Calculated properties

| formula | symmetry | case | method | remark | result |
|---|---|---|---|---|---|
| PbSnSeTe | R3m | (11-20) surface, 8.7 Å film | PBEsol | - | theoretical energy gap 0.7 eV |
| Ge2Si | Pm | Ga substituting for Si (site 2 of 4), 1 in 8 | LDA | doubtful: it includes the strain energy of another functional's geometry | substitution energy E_sub 0.2 eV |